DFT results

PET-OMat-S (machine-learned potential) predicts that trigonal lithium indium ditelluride (P3m1) has an E_form of -0.59 eV atom⁻¹.

LDA predicts that a 2D sheet of monoclinic Ga₃Se₂S (Cm) (1 ML) (remark: doubtful) has a CBM depth below vacuum of 4.17 eV.